First-principles data

Compound & Symmetry & System & Theory & Work function Φ [eV] \\
\hline
CoNiGa$_{8}$(001) & P4/mmm, tetragonal & spin polarisation off & r2SCAN & 3.9 \\